With PBE0-D3(BJ), we obtain for the gas-phase reaction In(OiPr)3 → InH(OiPr)2 + Me2CO a magnitude of the transition state's imaginary frequency of 741 cm-1, a C-H distance in the transition state (breaking bond) of 1.615 Å, a In-O distance in the transition state (breaking bond) of 2.187 Å and a In-H distance in the transition state (forming bond) of 1.870 Å.
Calculations on the gas-phase reaction Co(iPr-amd)2 → Co(iPr-amd)(CH3) + CH3CH(CH3)NCNCH(CH3)CH3 (iPr-amd: N,N'-diisopropylacetamidinate) with r²SCAN-D4//PBE0-D3(BJ) (remark: the same calculation in ωB97M-V missed its lab check on main-group barriers; the saddle lies below the separated products; a bond opens before this saddle, over an unknown barrier) yield an activation enthalpy at 298 K (one step) of 210.2 kJ/mol.
Calculations on an O atom (bonded to 1 Ga and 2 Zn; 3.63 Å from the defect) at interstitial H (charge -1; as H on metal; nearest metals Zn at 1.6 Å, Zn at 1.8 Å, Zn at 1.9 Å, Zn at 3.3 Å and Zn at 3.4 Å) in non-crystalline Ga-Zn oxide of metal composition Ga:Zn = 1:5 with DFT-r2SCAN (remark: not checked against measurements; a learned potential made the glass; usually not the lowest form at this charge; without the cell's charged background, about 0.2 eV higher per unit of positive charge; with the core hole its sign may differ) yield an initial-state O 1s binding-energy shift (relative to its element's mean in the defect-free film) of -0.11 eV and an initial-state O 1s binding-energy shift (relative to the same atom without the defect) of 0.04 eV.
With RPBE ΔSCF on r²SCAN+rVV10 geometries, we obtain for a C atom (in C14H17Ru; bonded to 3 H and C; 4.9 Å above the adsorbate-free surface's top heavy atom) of reacted Ru(EtCp)2 (split into C14H17Ru (on Ir) and H (on Ir)) on pristine iridium (111) substrate (at a coverage of 0.98/nm²) (remark: its lab check passed, but had no case like this; other products may be lower; the hole is probably overscreened in this small cell; a charge-transfer final state, so the main line may lie higher) a core-level C 1s binding energy (from the Fermi level, calibrated to one measured line) of 285.44 eV.